DFT results

* F-passivated 2×1 Si(100) surface with each dimer atom capped by a single F, recoil ejection of F from the surface, kick 50° from the outward normal at a random open azimuth to the F atom, which has 1 F-Si bond to the surface and is outermost, 1.18 nm² cell at 0 K: r2SCAN meta-GGA (remark: Bader's method divides the host's own bonds unreliably) mean Bader charge of the Si bonded to it (before the kick) 0.82 e